Simulation summary

Formula & Space group & Case & Method & Photon energy of the first bright exciton (counted from HSE06's gap) [eV] \\
\hline
KSiF5·H2O & Cm & gap: HSE06 & the Bethe-Salpeter equation (on r²SCAN's bands, from HSE06's gap) & 7.91 \\
triclinic LiB$_4$F$_{13}$ & P1 & gap: HSE06 & the Bethe-Salpeter equation (on r²SCAN's bands, from HSE06's gap) & 9.62 \\
rhombohedral Ba$_4$S$_3$Cl$_2$ & R$\bar{3}$m & gap: HSE06 & the Bethe-Salpeter equation (on r²SCAN's bands, from HSE06's gap) & 3.16 \\
rhombohedral MgPtO$_3$ & R$\bar{3}$ & gap: HSE06 & the Bethe-Salpeter equation (on r²SCAN's bands, from HSE06's gap) & 2.95 \\
monoclinic Sr$_2$CaTeO$_6$ & P2$_1$/c & gap: HSE06 & the Bethe-Salpeter equation (on r²SCAN's bands, from HSE06's gap) & 5.18 \\
cubic barium zinc tungstate (Ba$_2$ZnWO$_6$) & Fm$\bar{3}$m & gap: HSE06 & the Bethe-Salpeter equation (on r²SCAN's bands, from HSE06's gap) & 3.91 \\
MgGe(BO3)2 & P-31c & gap: HSE06 & the Bethe-Salpeter equation (on r²SCAN's bands, from HSE06's gap) & 5.37 \\
orthorhombic lead aluminate (PbAl$_2$O$_4$) & Ama2 & gap: HSE06 & the Bethe-Salpeter equation (on r²SCAN's bands, from HSE06's gap) & 4.53 \\
monoclinic Cs$_2$BaSrI$_6$ & P2$_1$/c & gap: HSE06 & the Bethe-Salpeter equation (on r²SCAN's bands, from HSE06's gap) & 4.17 \\
orthorhombic CsBaCl$_3$ & Pnma & gap: HSE06 & the Bethe-Salpeter equation (on r²SCAN's bands, from HSE06's gap) & 5.47 \\
orthorhombic CsCu$_2$I$_3$ & Cmcm & gap: HSE06 & the Bethe-Salpeter equation (on r²SCAN's bands, from HSE06's gap) & 3.23 \\
Sr3BiO3I3 & P21/m & gap: HSE06 & the Bethe-Salpeter equation (on r²SCAN's bands, from HSE06's gap) & 4.09 \\